Simulation summary

Q: What does GGA-PBEsol give for WIr3Co2 (C2/m) (-2.25% [001] uniaxial strain)?
A: The largest Ir–ligand distance in the first coordination shell is 2.731 Å and the mean strain normal to the load axis is 0.825 %.

Task: estimate the r2SCAN meta-GGA result for IrF4 (Fdd2) ((100) in-plane biaxial strain of +1%).
Answer: largest Ir–ligand distance in the first coordination shell 2.023 Å and lattice strain perpendicular to the (100) planes -1.019 %

Task: estimate the r2SCAN meta-GGA result for MnP-type IrSi (Pnma) (+4.5% [010] uniaxial strain).
Answer: largest Ir–ligand distance in the first coordination shell 2.586 Å and mean strain normal to the load axis -1.494 %

Q: What does GGA-PBEsol give for Fe5Ir (Cmmm) (7.5 GPa)?
A: The largest Ir–ligand distance in the first coordination shell is 2.477 Å and the (V − V0)/V0 is -3.306 %.